First-principles data

We ran DFT (r2SCAN) on an O atom (bonded to 1 In, 1 Ga and 1 Zn; 2.85 Å from the defect) at an O vacancy holding one H (charge +1; as H on metal; the missing O was bonded to 1 In, 1 Ga and 1 Zn; nearest metals Ga at 1.6 Å, Zn at 2.1 Å, In at 2.5 Å, Zn at 3.0 Å and In at 3.6 Å) in low-density non-crystalline InGaZnO4 (mass density 5.24 g/cm³) (remark: such values missed their lab check; a learned potential made the glass) and found that its nuclear quadrupole coupling constant C_Q of ¹⁷O is 5.46 MHz and its η_Q is 0.33.